DFT results

α-quartz SiO2 (P3221), C on Si's site next to Ge on Si's site, net spin 0 μB at charge 0 and 1 μB at charge -1 / HISS (remark: one charge is never the lowest (negative U); one vibration describes it poorly; such values missed their lab check) / Huang Rhys factor (charge 0, from the geometry of charge -1): 97 / effective phonon energy (charge 0, along the 0/-1 configuration coordinate): 27 meV / effective phonon energy (charge -1, along the 0/-1 configuration coordinate): 32 meV / emission width at 0 K (hole capture at charge -1): 0.71 eV
Ga-Zn-O in the amorphous phase (Ga:Zn at. ratio 1:1), Ga atom (bonded to 4 O; 3.57 Å from the defect) at an O vacancy holding one H (charge -1; as H on metal; the missing O was bonded to 2 Ga and 1 Zn; nearest metals Ga at 1.4 Å, Ga at 2.0 Å, Zn at 2.0 Å, Ga at 3.3 Å and Ga at 3.5 Å) / LAK on r²SCAN geometries (remark: such values missed their lab check; a learned potential made the glass; metals trap two of the electrons; includes a lasting rearrangement of the glass) / quadrupole coupling C_Q of ⁷¹Ga: -9.3 MHz
hydrogen interstitial near the heterointerface of an amorphous Al2O3 film on amorphous Si3N4, 0.5 Å into the amorphous Al2O3 from interface 2, bonded to 1 O at charge +1, bonded to 2 Al at charge -1 / HISS (remark: one site in one model; shallow levels aren't counted; its depth differs with its charge) / stable charge with the Fermi level at the VBM of amorphous Si3N4: 1 e / stable charge with the Fermi level at the CBM of amorphous Si3N4: -1 e
Si on Ga's site with added H near the interface of pseudomorphic Al0.25Ga0.75N on GaN(0001), 4.2 Å into the Al0.25Ga0.75N from interface 1, the Ga face, (0001), of GaN against Al0.25Ga0.75N / HISS (remark: one site in one model; a metastable level in HSE06; the passivant doesn't stay bonded at the defect; its depth differs with its charge; the same calculation in HSE06 missed its lab check) / transition level above valence band of GaN (+2/+1): 3.97 eV